Simulation summary

K3VO8C in #8 | r2SCAN meta-GGA | first-neighbor distance r(C–O): 1.26 angstrom | first-neighbor distance r(O–O): 1.45 angstrom | first-neighbor distance r(V–O): 1.62 angstrom | first-neighbor distance r(K–O): 2.65 angstrom
PmCrWO6 in P-31c | r2SCAN+U | CBM effective mass: 3.40 m_e